{"compound": "LiAc2Pt4Si3", "space_group": "P-4m2, no. 115", "method": "DFT (r2SCAN)", "ħω_p [eV]": 3.87, "r.m.s. Fermi speed [×10⁵ m/s]": 4.56, "electrical resistivity times electron MFP [×10⁻¹⁶ Ω m²]": 17.5, "minimum plasma frequency [eV]": 2.65, "ħω_p (max) [eV]": 4.35, "best-axis ρλ [×10⁻¹⁶ Ω m²]": 14.2}
{"compound": "Zr4VNi4P4", "space_group": "I4/m", "method": "DFT (r2SCAN)", "ħω_p [eV]": 2.57, "r.m.s. Fermi speed [×10⁵ m/s]": 2.30, "electrical resistivity times electron MFP [×10⁻¹⁶ Ω m²]": 18.7, "minimum plasma frequency [eV]": 2.40, "ħω_p (max) [eV]": 2.89, "best-axis ρλ [×10⁻¹⁶ Ω m²]": 15.5}